O on N's site in a stack of amorphous HfO2 between TiN(111) electrodes with 5.2 more O per nm², 3.6 Å inside the electrode from interface 1, at a site bonded to 6 Ti, 8.6×10¹³ per cm²; r²SCAN (remark: one site in one model; the oxide holds a little charge at the Fermi level; only its sign was checked against measurements); ΔSBH for electrons (positive = increase in effective work function): -0.01 eV